Relaxed structures from a DFT study of interstitial O near the interface of HfO2/SiO2 on Si0.5Ge0.5(001) strained to Si

They can include metastable forms and reference structures, such as a clean host or a free molecule. Learned potentials proposed many of the starting structures, and made any amorphous part.

A periodic cell (Ge40H4Hf33O131Si82, charge -2), relaxed in r2SCAN:
290
Lattice="10.8885 0 0 0 10.8885 0 1.0953 -0.3708 38.3968" pbc="T T T"
O 2.833 2.742 -0.004
O 8.296 8.12 0.036
Si 9.453 9.259 0.144
Si 4.026 3.848 0.173
Si 1.961 7.041 0.249
Si 4.025 9.425 0.246
Si 1.587 1.729 0.28
Si 7.201 6.96 0.348
Si 7.473 1.793 0.438
Si 9.104 3.601 0.448
Si 0.189 8.091 1.444
Si 2.818 0.08 1.508
Ge 5.59 8.209 1.546
Si 8.463 0.028 1.582
Si 5.631 2.732 1.552
Si 3.013 5.475 1.588
Ge 0.06 2.782 1.687
Si 8.293 5.401 1.683
Si 4.235 1.371 2.928
Si 9.742 6.78 2.948
Ge 1.523 9.502 2.895
Ge 1.536 4.185 2.996
Ge 4.301 6.825 3.049
Ge 7.001 9.589 2.961
Ge 9.734 1.306 3.125
Ge 6.912 4.08 3.071
Si 2.896 2.731 4.329
Si 8.368 8.157 4.317
Si 5.564 0.014 4.363
Si 8.335 2.727 4.433
Si 0.149 5.482 4.424
Si 2.902 8.212 4.374
Ge 5.619 5.467 4.517
Ge 0.24 10.821 4.466
Ge 1.592 1.391 5.826
Ge 6.953 1.355 5.779
Ge 4.171 4.075 5.824
Si 9.697 4.091 5.809
Ge 1.546 6.84 5.781
Ge 7.048 6.863 5.848
Si 4.248 9.543 5.797
Ge 9.658 9.49 5.813
Si 2.93 0.007 7.227
Si 8.332 0.022 7.186
Ge 5.589 2.72 7.224
Si 11.027 2.718 7.2
Si 8.376 5.443 7.231
Si 2.877 5.491 7.213
Si 5.593 8.19 7.21
Ge 11.053 8.155 7.249
Si 9.66 1.365 8.595
Ge 1.527 4.093 8.575
Ge 6.971 4.108 8.633
Si 4.24 6.816 8.603
Ge 6.999 9.549 8.591
Ge 1.542 9.557 8.648
Ge 4.242 1.364 8.683
Ge 9.679 6.799 8.691
Si 10.971 -0.001 9.998
Si 8.305 2.69 10.017
Si 2.896 2.799 10.022
Si 5.561 5.453 10.012
Si 2.924 8.162 10.02
Si 8.337 8.23 10.048
Ge 5.654 -0.006 10.081
Ge 11.078 5.416 10.078
Ge 1.525 1.354 11.295
Ge 9.621 4.051 11.433
Ge 6.939 6.839 11.375
Si 4.253 4.113 11.463
Ge 1.571 6.831 11.467
Ge 4.271 9.5 11.476
Si 9.673 9.552 11.482
Ge 6.999 1.374 11.558
Si 2.845 0.02 12.715
Ge 11.007 2.616 12.779
Si 8.298 5.517 12.764
Si 11.097 8.245 12.82
Si 5.533 2.731 12.901
Si 2.968 5.505 12.878
Si 8.324 -0.048 12.988
Ge 5.627 8.122 12.97
Ge 1.511 4.08 14.057
Si 9.656 6.896 14.119
Si 4.123 1.315 14.207
Ge 6.866 4.245 14.176
Ge 1.351 9.828 14.157
Ge 9.648 1.358 14.369
Ge 4.146 6.88 14.502
Ge 6.964 9.53 14.51
Si 10.849 5.309 15.307
Si 8.535 3.178 15.437
Si 2.529 2.518 15.483
Si 3.112 8.855 15.467
Si 4.964 10.442 15.529
Si 5.839 5.721 15.741
Si 8.221 7.847 15.782
O 9.73 4.234 15.889
O 7.03 6.786 16.118
O 1.42 1.527 16.17
Si 10.889 0.74 16.307
H 0.692 5.973 16.41
O 3.095 3.372 16.74
H 5.223 0.011 16.924
O 7.89 2.677 16.852
O 11.201 10.154 16.918
O 2.502 8.637 17.018
O 5.402 5.027 17.101
O 8.952 8.102 17.256
O 10.027 1.38 17.541
Si 1.326 9.349 17.878
Si 8.764 2.209 18.126
Si 2.609 3.518 18.282
O 1.079 4.097 18.298
O 10.013 5.947 18.35
Si 5.263 4.246 18.548
Si 9.819 7.538 18.515
O 11.272 8.246 18.616
O 5.646 2.766 18.678
O 2.617 2.046 18.948
O 9.408 3.463 18.934
O 3.652 4.531 18.973
Si 10.591 4.57 18.983
O 2.031 10.316 18.979
O 7.892 1.318 19.139
O 6.147 5.267 19.546
Si 2.084 0.821 19.807
O 9.048 7.795 19.964
O 11.434 1.219 20.205
O 6.752 10.075 20.28
Si 7.605 0.57 20.518
O 10.857 4.835 20.558
O 9.128 0.218 21.049
Si 6.462 5.068 21.089
O 2.939 0.62 21.171
Si 10.46 1.009 21.437
Hf 6.082 8.744 21.537
O 7.908 4.536 21.594
Si 9.271 7.996 21.553
O 6.417 6.596 21.739
O 7.002 1.318 21.829
O 5.343 4.112 21.816
O 3.316 5.747 22.003
O 10.414 8.974 21.968
Hf 9.842 4.466 22.132
O 4.233 8.221 22.235
O 10.162 2.422 22.27
O 9.437 6.585 22.407
O 7.896 8.51 22.36
O 2.853 3.162 22.507
Si 3.937 4.347 22.516
O 1.628 7.707 22.465
O 11.22 0.299 22.69
Si 3.084 7.175 22.692
O 5.547 10.207 22.839
Hf 3.134 1.05 23.065
O 11.373 4.844 23.486
Hf 0.783 9.236 23.452
Hf 7.63 6.545 23.551
O 2.688 9.954 23.6
Hf 6.62 0.869 23.722
O 4.913 1.911 23.848
O 1.653 1.838 24.124
O 3.903 4.567 24.191
O 6.526 4.959 24.171
Hf 10.503 1.545 24.3
O 8.464 1.939 24.286
O 8.936 4.829 24.272
O 5.95 7.555 24.338
O 3.403 7.184 24.37
Hf 4.543 9.164 24.389
Hf 1.905 3.846 24.519
Hf 10.472 6.042 25.033
O 11.516 7.835 24.985
O 8.74 7.398 25.067
O 10.706 10.597 25.062
O 6.258 10.162 25.168
Hf 7.573 3.576 25.321
Hf 5.103 5.909 25.31
O 3.742 0.358 25.402
O 11.036 3.086 25.601
O 6.617 1.678 25.798
O 1.418 5.492 25.811
Hf 4.584 2.191 25.991
O 2.769 3.025 26.255
O 5.651 4.004 26.291
Hf 2.22 7.322 26.322
O 3.777 8.778 26.314
O 6.726 6.292 26.672
O 3.813 6.02 26.833
O 8.657 9.751 26.801
O 9.824 6.001 26.917
Hf 6.886 -0.23 27.009
Hf 8.343 7.571 27.057
Hf 10.576 10.402 27.103
O 1.501 0.771 27.189
O 8.049 3.752 27.223
O 1.345 9.121 27.186
Hf 3.085 10.478 27.198
O 9.963 1.436 27.343
Hf 0.994 2.713 27.479
O 4.745 0.923 27.664
O 6.524 8.863 27.861
Hf 6.552 4.909 28.205
O 10.033 7.955 28.315
O 2.003 6.913 28.395
O 7.305 1.138 28.475
O 10.431 3.912 28.52
Hf 8.922 2.488 28.681
O 2.271 3.81 28.653
O 4.939 3.702 28.82
Hf 3.437 5.478 28.815
O 8.075 6.166 28.865
Hf 10.002 5.86 29.047
O 5.273 6.412 29.171
O 2.833 9.715 29.185
O 10.669 10.334 29.195
Hf 0.888 8.511 29.29
Hf 5.636 1.875 29.504
O 0.967 1.874 29.676
O 7.341 3.454 29.716
Hf 5.808 8.352 29.685
O 5.455 10.514 29.995
O 3.764 1.514 30.209
O 11.105 6.942 30.427
Hf 2.403 2.981 30.517
O 9.315 1.869 30.584
O 2.947 5.128 30.707
O 7.423 8.221 30.669
Hf 3.646 10.373 30.836
Hf 10.942 0.491 30.898
O 9.577 4.656 31.059
O 4.458 8.485 31.209
O 0.969 9.361 31.205
O 5.89 2.502 31.559
Hf 7.968 3.237 31.699
O 1.989 0.856 31.923
O 1.099 3.69 31.974
Si 7.75 8.406 32.239
Si 10.616 4.5 32.275
O 3.544 3.386 32.389
O 7.115 4.922 32.39
O 9.21 7.844 32.506
Hf 11.203 7.871 32.454
O 9.924 0.09 32.595
O 2.431 7.218 32.576
O 7.503 9.951 32.626
Si 4.873 2.604 32.833
Hf 2.551 5.187 32.773
O 7.85 1.705 32.941
O 11.271 5.815 32.936
O 3.253 9.839 33.023
O 6.546 7.587 33.058
Si 8.45 0.245 33.236
O 4.298 1.122 33.208
Si 2.787 0.476 33.311
O 4.766 5.946 33.253
Hf 4.097 7.954 33.266
O 9.805 3.579 33.377
Si 6.416 5.936 33.4
O 5.47 3.322 34.173
O 11.219 8.72 34.251
O 1.956 0.775 34.626
O 2.481 5.2 34.736
O 7.22 5.839 34.817
O 8.296 0.064 34.86
Si 10.015 3.43 35.04
O 3.46 7.614 35.129
O 11.539 2.876 35.385
O 3.513 2.535 35.645
O 8.813 2.508 35.566
O 9.675 4.913 35.571
O 9.29 7.461 35.559
Si 5.14 2.795 35.701
Si 10.787 8.136 35.687
O 6.223 1.562 35.822
Si 1.985 1.946 35.76
Si 8.521 6.052 35.783
Si 2.483 6.453 35.758
Si 7.836 1.239 35.872
O 11.861 6.978 36.034
O 10.84 9.205 36.94
O 5.468 3.783 36.958
O 1.889 1.242 37.213
O 2.896 5.881 37.222
O 7.907 5.957 37.281
O 8.163 0.776 37.372
H 5.725 9.602 37.397
H 10.668 3.633 37.503
O 3.998 7.939 38.212

A periodic cell (Ge40H4Hf33O131Si82, charge -2), relaxed in r2SCAN:
290
Lattice="10.8885 0 0 0 10.8885 0 1.0953 -0.3708 38.3968" pbc="T T T"
O 2.824 2.767 0.001
O 8.284 8.146 0.032
Si 9.452 9.275 0.136
Si 4.025 3.865 0.172
Si 1.961 7.059 0.248
Si 4.016 9.449 0.249
Si 1.584 1.748 0.286
Si 7.198 6.979 0.346
Si 7.474 1.812 0.441
Si 9.101 3.626 0.451
Si 0.186 8.112 1.444
Si 2.813 0.104 1.518
Ge 5.586 8.234 1.545
Si 8.468 0.051 1.583
Si 5.63 2.755 1.553
Si 3.015 5.499 1.591
Ge 0.058 2.808 1.691
Si 8.289 5.427 1.688
Si 4.229 1.401 2.933
Ge 1.509 9.532 2.902
Ge 1.531 4.216 3
Si 9.735 6.811 2.952
Ge 6.995 9.62 2.962
Ge 9.729 1.338 3.133
Ge 6.901 4.112 3.076
Ge 4.293 6.86 3.054
Si 2.893 2.766 4.335
Si 8.363 8.191 4.322
Si 5.559 0.05 4.367
Si 8.328 2.763 4.439
Si 0.143 5.518 4.429
Si 2.893 8.249 4.38
Ge 0.232 -0.032 4.481
Ge 5.611 5.504 4.524
Ge 1.59 1.431 5.837
Ge 6.944 1.394 5.787
Ge 4.161 4.117 5.835
Si 9.686 4.133 5.817
Ge 1.532 6.883 5.787
Ge 9.642 9.529 5.827
Si 4.239 9.586 5.803
Ge 7.04 6.903 5.856
Si 2.932 0.055 7.245
Si 8.314 0.062 7.202
Ge 5.589 2.769 7.234
Si 11.019 2.761 7.204
Si 2.859 5.536 7.219
Si 8.367 5.49 7.245
Si 5.585 8.237 7.213
Ge 11.043 8.199 7.264
Si 9.653 1.409 8.597
Ge 1.501 4.149 8.586
Si 4.229 6.866 8.596
Ge 6.969 9.6 8.617
Ge 4.243 1.425 8.701
Ge 6.968 4.154 8.657
Ge 9.657 6.855 8.711
Ge 1.531 9.609 8.659
Si 10.957 0.052 10.01
Si 8.317 2.735 10.034
Si 2.883 2.863 10.022
Si 5.54 5.512 10.015
Si 2.921 8.214 10.019
Ge 5.652 0.068 10.124
Ge 11.044 5.462 10.101
Si 8.314 8.289 10.075
Ge 1.51 1.425 11.289
Ge 6.907 6.89 11.393
Ge 9.609 4.086 11.486
Si 4.232 4.179 11.467
Ge 1.561 6.881 11.451
Ge 4.237 9.572 11.487
Si 9.657 9.615 11.506
Ge 7.047 1.428 11.602
Si 2.777 0.074 12.727
Ge 11.038 2.67 12.83
Si 8.235 5.541 12.787
Si 11.09 8.29 12.803
Si 5.538 2.796 12.871
Si 2.935 5.574 12.887
Ge 5.625 8.232 12.972
Si 8.396 0.043 13.088
Si 4.144 1.371 14.142
Ge 1.518 4.148 14.131
Si 9.635 6.927 14.066
Ge 6.798 4.278 14.243
Ge 1.199 9.956 14.17
Ge 9.796 1.412 14.516
Ge 4.051 7.053 14.451
Ge 6.984 9.6 14.549
Si 10.772 5.352 15.315
Si 8.517 3.154 15.422
Si 2.664 2.597 15.489
Si 2.996 9.045 15.458
Si 4.946 10.52 15.512
Si 5.725 5.896 15.663
Si 8.245 7.854 15.758
O 9.605 4.321 15.917
O 6.994 6.848 16.028
O 1.621 1.538 16.17
H 0.616 6.056 16.387
Si 10.986 1.284 16.717
O 7.868 2.339 16.692
O 3.312 3.35 16.786
H 5.161 0.117 16.908
O 2.331 8.927 16.978
O 5.18 5.465 17.13
O 8.991 7.916 17.228
O 11.075 10.667 17.383
O 10.526 2.414 17.79
Si 1.198 9.527 17.979
Si 7.622 2.709 18.247
O 6.091 3.253 18.293
Si 2.656 3.464 18.284
O 1.229 4.175 18.271
O 10.173 5.737 18.316
Si 5.27 4.611 18.481
Si 9.897 7.304 18.456
O 11.218 8.264 18.522
Si 10.429 4.04 18.604
O 8.718 3.771 18.726
O 2.722 1.969 18.937
O 3.783 4.356 19.068
O 7.515 1.387 19.182
O 2.039 10.247 19.183
O 6.116 5.441 19.601
Si 2.184 0.804 19.898
O 9.109 7.566 19.917
O 0.7 1.294 20.346
O 10.625 4.099 20.283
O 6.785 9.993 20.294
Si 7.611 0.507 20.511
O 9.21 0.248 20.744
Si 6.454 5.091 21.129
O 3.106 0.616 21.218
Si 10.46 0.99 21.41
Si 9.329 7.872 21.483
O 7.89 4.536 21.603
Hf 6.112 8.709 21.592
O 5.347 4.055 21.749
O 6.375 6.57 21.823
O 7.135 1.171 21.914
O 10.453 8.888 21.863
Hf 9.875 4.359 21.978
O 3.352 5.703 21.98
O 4.238 8.191 22.225
O 10.073 2.327 22.325
O 7.964 8.403 22.311
O 9.516 6.479 22.375
O 2.895 3.106 22.518
Si 3.963 4.303 22.511
O 1.638 7.632 22.45
O 11.084 0.2 22.69
Si 3.103 7.129 22.677
O 5.547 10.175 22.874
Hf 3.209 0.99 23.13
O 11.38 4.739 23.398
Hf 0.77 9.172 23.411
Hf 7.685 6.465 23.539
O 2.669 9.898 23.595
Hf 6.653 0.799 23.805
O 4.978 1.9 23.884
O 1.64 1.757 24.064
O 3.922 4.538 24.174
O 6.533 4.908 24.155
Hf 10.491 1.478 24.298
O 8.938 4.767 24.293
O 5.979 7.519 24.332
O 8.46 1.878 24.352
O 3.423 7.141 24.355
Hf 4.548 9.1 24.395
Hf 1.912 3.773 24.468
Hf 10.497 5.965 24.977
O 8.771 7.348 25.037
O 11.525 7.777 24.951
O 10.714 10.528 25.068
O 6.274 10.098 25.198
Hf 7.588 3.537 25.325
Hf 5.125 5.873 25.295
O 3.769 0.314 25.372
O 11.061 3.036 25.579
O 1.445 5.434 25.739
O 6.63 1.614 25.863
Hf 4.61 2.158 26.025
O 2.778 2.964 26.218
O 5.665 3.965 26.284
Hf 2.218 7.267 26.296
O 3.777 8.725 26.305
O 6.753 6.24 26.657
O 3.822 5.979 26.817
O 8.662 9.7 26.808
O 9.868 5.963 26.883
Hf 8.375 7.516 27.03
Hf 6.893 10.607 27.044
Hf 10.582 10.35 27.098
O 1.514 0.723 27.177
O 8.064 3.709 27.228
O 1.354 9.071 27.172
Hf 3.091 10.427 27.183
O 9.977 1.391 27.339
Hf 1.009 2.666 27.455
O 4.742 0.861 27.672
O 6.524 8.805 27.868
Hf 6.572 4.867 28.203
O 10.054 7.916 28.294
O 1.988 6.845 28.367
O 7.322 1.086 28.507
O 10.455 3.869 28.505
O 2.298 3.753 28.631
Hf 8.94 2.447 28.681
O 4.959 3.643 28.802
Hf 3.445 5.432 28.795
O 8.108 6.123 28.843
Hf 10.037 5.823 29.02
O 5.286 6.359 29.165
O 2.851 9.664 29.163
O 10.685 10.29 29.197
Hf 0.907 8.472 29.277
Hf 5.651 1.829 29.52
O 0.983 1.831 29.673
O 7.36 3.42 29.718
Hf 5.815 8.305 29.689
O 5.459 10.469 30.002
O 3.776 1.474 30.218
O 11.116 6.914 30.418
Hf 2.414 2.945 30.511
O 9.338 1.837 30.585
O 2.947 5.095 30.689
O 7.433 8.186 30.67
Hf 3.641 10.328 30.828
Hf 10.957 0.456 30.896
O 9.597 4.624 31.046
O 4.454 8.442 31.203
O 1.01 9.329 31.196
O 5.906 2.473 31.562
Hf 7.988 3.213 31.698
O 2.001 0.827 31.927
O 1.114 3.658 31.973
Si 7.766 8.378 32.238
Si 10.633 4.474 32.265
O 3.562 3.364 32.378
O 7.13 4.896 32.388
Hf 11.221 7.845 32.447
O 9.227 7.817 32.499
O 9.939 0.054 32.595
O 2.446 7.19 32.575
O 7.52 9.922 32.631
Si 4.887 2.582 32.836
Hf 2.567 5.161 32.769
O 7.871 1.678 32.935
O 11.289 5.79 32.924
O 3.276 9.818 33.022
O 6.559 7.561 33.056
Si 8.466 0.218 33.239
O 4.311 1.106 33.224
O 4.779 5.92 33.25
Si 2.804 0.454 33.315
Hf 4.112 7.929 33.265
O 9.815 3.564 33.372
Si 6.429 5.91 33.398
O 5.48 3.311 34.172
O 11.233 8.7 34.24
O 1.971 0.756 34.63
O 2.489 5.187 34.734
O 7.23 5.818 34.817
O 8.305 0.051 34.865
Si 10.024 3.419 35.036
O 3.47 7.598 35.125
O 11.547 2.862 35.38
O 3.522 2.525 35.644
O 8.821 2.499 35.559
O 9.684 4.902 35.567
O 9.299 7.451 35.552
Si 5.148 2.788 35.702
Si 10.796 8.127 35.68
O 6.231 1.556 35.823
Si 1.994 1.934 35.759
Si 8.531 6.042 35.782
Si 2.49 6.441 35.756
Si 7.844 1.231 35.872
O 11.868 6.968 36.031
O 10.846 9.202 36.928
O 5.473 3.783 36.954
O 1.893 1.243 37.218
O 2.905 5.886 37.226
O 7.917 5.961 37.281
O 8.171 0.784 37.377
H 5.712 9.632 37.401
H 10.666 3.656 37.505
O 3.991 7.962 38.209

A periodic cell (Ge40H4Hf33O131Si82, charge -1, net moment 1 μB), relaxed in r2SCAN:
290
Lattice="10.8885 0 0 0 10.8885 0 1.0953 -0.3708 38.3968" pbc="T T T"
O 2.809 2.762 0.008
O 8.267 8.145 0.043
Si 9.434 9.274 0.136
Si 4.007 3.862 0.167
Si 1.939 7.053 0.245
Si 3.997 9.444 0.237
Si 1.566 1.743 0.275
Si 7.181 6.975 0.339
Si 7.455 1.808 0.434
Si 9.082 3.62 0.442
Si 0.164 8.104 1.439
Si 2.794 0.098 1.504
Si 5.609 2.747 1.546
Ge 5.564 8.224 1.531
Si 8.444 0.044 1.575
Si 2.993 5.491 1.583
Ge 10.924 2.797 1.679
Si 8.269 5.419 1.678
Si 4.207 1.39 2.92
Si 9.714 6.799 2.942
Ge 1.491 9.523 2.886
Ge 6.971 9.608 2.946
Ge 1.508 4.204 2.984
Ge 4.274 6.849 3.038
Ge 9.707 1.327 3.118
Ge 6.882 4.102 3.06
Si 5.534 0.031 4.349
Si 2.864 2.751 4.317
Si 8.335 8.177 4.305
Si 8.305 2.749 4.417
Si 11.008 5.5 4.412
Si 2.871 8.234 4.358
Ge 5.588 5.488 4.504
Ge 0.208 10.842 4.46
Ge 1.556 1.418 5.817
Ge 6.922 1.378 5.759
Ge 4.139 4.097 5.809
Si 9.661 4.113 5.793
Ge 1.514 6.862 5.762
Ge 7.012 6.886 5.836
Ge 9.62 9.512 5.802
Si 4.213 9.565 5.781
Si 2.895 0.031 7.209
Si 8.292 0.047 7.169
Ge 5.559 2.743 7.203
Si 10.986 2.744 7.189
Si 2.843 5.516 7.192
Si 8.338 5.463 7.212
Si 5.552 8.211 7.194
Ge 11.018 8.174 7.228
Si 9.617 1.387 8.579
Ge 1.49 4.128 8.556
Ge 6.935 4.131 8.618
Si 4.202 6.836 8.587
Ge 1.503 9.58 8.624
Ge 6.949 9.578 8.572
Ge 4.208 1.39 8.658
Ge 9.639 6.821 8.666
Si 10.929 0.016 9.973
Si 8.26 2.711 10.002
Si 2.864 2.83 9.986
Si 5.521 5.477 9.997
Si 2.882 8.191 9.998
Si 8.289 8.252 10.011
Ge 5.61 0.024 10.07
Ge 11.035 5.447 10.062
Ge 1.478 1.396 11.245
Ge 6.892 6.878 11.349
Si 4.202 4.141 11.438
Ge 9.589 4.068 11.409
Si 9.599 9.585 11.447
Ge 6.943 1.405 11.547
Ge 1.529 6.874 11.45
Ge 4.232 9.513 11.462
Si 2.813 0.088 12.669
Si 8.258 5.544 12.715
Ge 10.983 2.635 12.752
Si 10.982 8.244 12.794
Si 5.462 2.752 12.886
Si 2.918 5.535 12.854
Si 8.274 -0.019 12.969
Ge 5.606 8.16 12.969
Ge 1.477 4.105 14.032
Ge 6.875 4.225 14.109
Si 9.601 6.887 14.122
Ge 1.44 9.706 14.077
Si 4.045 1.337 14.219
Ge 9.717 1.275 14.328
Ge 4.13 6.877 14.467
Ge 6.95 9.557 14.523
Si 8.549 3.108 15.342
Si 10.802 5.29 15.292
Si 2.434 2.548 15.492
Si 3.131 8.851 15.526
Si 4.944 10.476 15.53
Si 5.862 5.713 15.674
O 9.687 4.198 15.847
Si 8.213 7.857 15.799
O 6.998 6.811 16.084
O 1.245 1.692 16.22
H 0.658 5.93 16.397
Si 10.728 0.883 16.495
O 7.732 2.596 16.629
O 3.143 3.343 16.721
H 5.182 0.046 16.928
O 2.457 8.659 17.027
O 11.235 10.292 16.97
O 5.442 5.037 17.067
O 8.951 8.016 17.271
O 9.71 1.468 17.552
Si 1.294 9.386 17.913
Si 8.258 2.453 18.193
Si 2.752 3.368 18.298
O 10.17 5.905 18.346
O 1.256 4.033 18.456
Si 5.613 4.395 18.545
Si 9.839 7.471 18.535
O 11.239 8.272 18.601
O 6.782 3.336 18.691
O 2.753 1.852 18.853
O 9.377 3.499 18.854
O 4.052 4.059 18.988
Si 10.651 4.484 18.995
O 7.731 1.191 19.1
O 2.037 10.229 19.077
O 6.059 5.546 19.632
Si 2.159 0.756 19.854
O 9.062 7.694 19.98
O 0.664 1.282 20.236
O 6.793 9.969 20.304
Si 7.659 0.464 20.507
O 10.864 4.752 20.576
O 9.233 0.192 20.888
Si 6.488 5.141 21.133
O 3.039 0.59 21.197
Si 10.503 1.008 21.403
O 7.933 4.535 21.512
Si 9.293 7.96 21.566
Hf 6.103 8.731 21.627
O 5.383 4.118 21.788
O 7.119 1.189 21.862
O 6.457 6.615 21.856
O 10.459 8.932 21.925
O 3.348 5.727 22.007
Hf 9.836 4.444 22.151
O 4.24 8.204 22.247
O 10.151 2.393 22.254
O 9.449 6.561 22.44
O 7.95 8.518 22.403
O 2.92 3.13 22.506
Si 3.983 4.331 22.526
O 1.642 7.666 22.489
O 11.205 0.268 22.673
Si 3.104 7.151 22.712
O 5.509 10.228 22.875
Hf 3.209 1.017 23.108
O 11.389 4.807 23.493
Hf 0.79 9.211 23.45
Hf 7.675 6.575 23.641
O 2.685 9.93 23.615
Hf 6.665 0.84 23.767
O 4.978 1.922 23.871
O 1.681 1.808 24.097
O 3.937 4.558 24.193
O 6.556 4.964 24.178
Hf 10.528 1.524 24.284
O 8.492 1.946 24.302
O 8.954 4.831 24.299
O 3.431 7.168 24.388
O 5.972 7.574 24.377
Hf 4.545 9.162 24.429
Hf 1.935 3.818 24.513
O 11.547 7.813 24.995
Hf 10.513 6.018 25.059
O 8.8 7.418 25.114
O 10.716 10.581 25.058
O 6.305 10.146 25.182
Hf 7.595 3.571 25.339
Hf 5.126 5.901 25.321
O 3.791 0.33 25.384
O 11.072 3.058 25.594
O 6.658 1.658 25.833
O 1.457 5.465 25.815
Hf 4.624 2.184 26.011
O 2.8 2.998 26.245
O 5.674 3.989 26.29
Hf 2.242 7.305 26.337
O 3.797 8.764 26.343
O 6.765 6.27 26.673
O 3.841 6.008 26.846
O 8.683 9.745 26.834
O 9.864 5.983 26.94
Hf 6.91 -0.245 27.037
Hf 8.374 7.566 27.099
Hf 10.601 10.4 27.107
O 1.527 0.761 27.178
O 8.074 3.742 27.238
O 1.363 9.108 27.195
Hf 3.103 10.468 27.212
O 9.99 1.431 27.355
Hf 1.014 2.701 27.48
O 4.763 0.903 27.67
O 6.551 8.837 27.873
Hf 6.58 4.901 28.22
O 10.052 7.936 28.342
O 2.024 6.898 28.403
O 7.328 1.124 28.498
O 10.458 3.895 28.532
Hf 8.946 2.476 28.696
O 2.3 3.789 28.652
O 4.964 3.684 28.817
Hf 3.459 5.46 28.824
O 8.1 6.154 28.88
Hf 10.029 5.841 29.068
O 5.296 6.394 29.182
O 2.849 9.712 29.187
O 10.69 10.322 29.197
Hf 0.909 8.499 29.299
Hf 5.658 1.865 29.518
O 0.985 1.856 29.676
O 7.361 3.444 29.727
Hf 5.821 8.339 29.696
O 5.471 10.499 30
O 3.784 1.505 30.217
O 11.134 6.928 30.441
Hf 2.414 2.965 30.523
O 9.337 1.862 30.598
O 2.959 5.113 30.712
O 7.438 8.211 30.676
Hf 3.662 10.364 30.842
Hf 10.957 0.479 30.905
O 9.592 4.652 31.061
O 4.465 8.473 31.213
O 0.985 9.352 31.211
O 5.904 2.494 31.567
Hf 7.984 3.229 31.71
O 2.002 0.85 31.926
O 1.108 3.68 31.979
Si 7.763 8.395 32.247
Si 10.628 4.494 32.279
O 3.553 3.374 32.394
O 7.123 4.913 32.392
O 9.222 7.829 32.513
Hf 11.215 7.861 32.458
O 9.935 0.078 32.602
O 2.441 7.209 32.583
O 7.515 9.939 32.636
Si 4.883 2.596 32.837
Hf 2.563 5.178 32.778
O 7.861 1.694 32.949
O 11.283 5.806 32.946
O 3.265 9.832 33.029
O 6.552 7.578 33.06
Si 8.461 0.234 33.242
O 4.31 1.115 33.219
Si 2.798 0.469 33.315
O 4.771 5.936 33.255
Hf 4.106 7.947 33.27
O 9.806 3.576 33.377
Si 6.42 5.927 33.399
O 5.475 3.321 34.176
O 11.227 8.718 34.253
O 1.96 0.771 34.627
O 2.484 5.194 34.744
O 7.221 5.831 34.818
O 8.302 0.06 34.868
Si 10.014 3.429 35.038
O 3.466 7.609 35.135
O 11.537 2.875 35.386
O 8.813 2.508 35.571
O 9.676 4.911 35.574
O 9.292 7.46 35.563
O 3.513 2.532 35.651
Si 5.139 2.795 35.7
Si 10.788 8.136 35.684
O 6.221 1.563 35.827
Si 1.983 1.946 35.755
Si 8.522 6.05 35.779
Si 2.483 6.451 35.758
Si 7.834 1.239 35.869
O 11.862 6.981 36.043
O 10.832 9.209 36.938
O 5.459 3.786 36.959
O 1.877 1.246 37.212
O 2.89 5.882 37.228
O 7.902 5.961 37.278
O 8.153 0.781 37.375
H 5.694 9.624 37.39
H 10.652 3.656 37.502
O 3.965 7.96 38.215
